compound, symmetry, case, functional, remark, isotropic ¹³C hyperfine coupling a [MHz], axial ¹³C hyperfine coupling b (A∥ = a + 2b) [MHz]
4H-SiC, P63mc, "oxygen–vacancy complex (O_C–Vac_Si), 4H polytype, charge -1, spin 1/2, on the hexagonal site of C and the quasi-cubic site of Si, about C1 symmetry, nucleus: C with 4 Si at 1.88 to 1.90 Å, 2.92 Å from the atom with the most spin", r²SCAN on HSE06 geometries, in a test radical the isotropic part was over 25% off the all-electron value, 21.9, 4.14